Compound, System, Functional, Remark, Activation energy relative to the separately adsorbed reactants [eV]
"NH3* + O* → NH2* + OH* on the Si-terminated (021) surface of ZrSi2, indexed with axes c < a < b", -, r²SCAN+rVV10//rev-vdW-DF2, the same calculation in rev-vdW-DF2 missed its lab check, 0.47
surface reaction CH3OH(ads) + Cl(ads) → CH3O(ads) + HCl(ads) on Mo(110) bearing 5.3 preadsorbed Cl per nm², in-plane cell area 1.12 nm², RPBE//rev-vdW-DF2, "the layer rearranges into a higher form than its reference, and a lower one may exist", 0.98
the reaction Rh(acac)* + O* → Rh(CH3C(O)CHC(CH2)O)* + OH* on Rh(100), acac: acetylacetonate, r²SCAN+rVV10//rev-vdW-DF2, the same calculation in rev-vdW-DF2 missed its lab check, 1.18
reaction IrCp(CO)2* + O* → Ir(CO)2* + cyclo[CH(O)CHCHCHCH]* on Ir(111) precovered with 7.4 O per nm², in-plane cell area 1.61 nm², RPBE//rev-vdW-DF2, "the barrier may be far too high, as the path may not begin at the reactant's lowest pose; the barrier may be too low, as DFT didn't follow the whole path; a lower path may have been missed; DFT didn't follow the whole path", 2.81
reaction MoCl5* + SiCl3* → MoCl4* + SiCl4* on hexagonal MoSi2(10-11) with Si termination, -, RPBE//rev-vdW-DF2, the surface itself rearranges; further bonds break past the saddle, 1.07
the reaction RuF5* + Al* → RuF4* + AlF* on Ru(0001) precovered with 13.8 Al per nm², 1.02 nm² cell, rev-vdW-DF2, "this method missed its lab check on clean surfaces' barriers; an adsorbed state may be short-lived; it may split as it lands; the surface itself rearranges; the barrier may be too high, as the path starts above the reactants' lowest state; further bonds break past the saddle", 1.32
Ni(tmeda)Cl2(ads) + Al(C2H5)2(ads) → Ni(tmeda)Cl(ads) + Al(C2H5)2Cl(ads) on Ni2Al3(10-11) with Al termination, tmeda: tetramethylethylenediamine, RPBE//rev-vdW-DF2, -, 0.88
the reaction Si3H8* + F* → SiH3SiH2SiH2* + HF* on Si-terminated IrSi(011) (axes b < a < c) precovered with 5.1 F per nm², 1.57 nm² cell, rev-vdW-DF2, "this method missed its lab check on clean surfaces' barriers; an adsorbed state may be short-lived; it may split as it lands; the surface itself rearranges; the layer rearranges into a higher form than its reference, and a lower one may exist; the barrier may be too high, as the path starts above the reactants' lowest state; only an estimate, as no saddle converged; further bonds break past the saddle", 0.97
the reaction Zr(CH3CH(CH2)CH3)F3* + H* → ZrF3* + CH3CH(CH3)CH3* on Al-terminated D023-ZrAl3(110), -, r²SCAN+rVV10//rev-vdW-DF2, the same calculation in rev-vdW-DF2 missed its lab check, 1.48
the reaction Hf(N(CH3)2)2* + H* → Hf(N(CH3)2)* + HN(CH3)2* on Hf/N-terminated HfN(100), -, RPBE//rev-vdW-DF2, "the saddle is only one stage's, and another may be higher; a much lower path may exist; DFT didn't follow the whole path", 2.49
AlH3Cl* + NiCl* → AlH2Cl* + NiHCl* step on the (100) surface of NiAl with Al termination, -, optB88-vdW//rev-vdW-DF2, the same calculation in rev-vdW-DF2 missed its lab check, 0.49